First-principles data

compound, symmetry, method, result
ScSb2S4I, P21/m, r2SCAN+rVV10, V/N 26.3 A^3/atom
Co3OF4, Cmcm, r2SCAN+U, maximum magnetic moment on an individual atom 2.59 μ_B; μ_0M 0.00 T; magnetic energy difference ΔE = E_other − E_FM (lowest-energy other order) -26 meV per magnetic atom